A neutral Ta vacancy (next to 6 Se) in TaWSe2Te2 (space group P3m1) (36-atom cell, from the pure elements) was studied in MACE-MPA-0 (machine-learned potential) (remark: doubtful: it includes the strain energy of another functional's geometry), where its energy of formation equals 3.34 eV. Within PET-OMat-S+D3(BJ) (machine-learned potential), a neutral N vacancy (next to 2 Al and 2 In) in InAl4N5 (space group Imm2) (50-atom cell, from the pure elements) is found to have an energy of formation of 2.25 eV.